DFT results

(101) face of α-cristobalite (SiO$_{2}$) bearing 4.9 single silanols (≡Si–OH) per square nanometre, reaction O-SiH(NMe2)2* + NH2 → O-SiH(NMe2)(NMeCH2)* + NH3 (hydrogen abstraction by a radical; following O-H* + SiH(NMe2)3 → O-SiH(NMe2)2* + HNMe2; the grafted Si is bonded to one O of the surface), lateral cell size 1.63 nm² | r2SCAN+rVV10 (remark: not checked against measurements; no other adsorption site was searched) | adsorption energy E$_{ads}$ of the reactant (negative = exothermic) -0.24 eV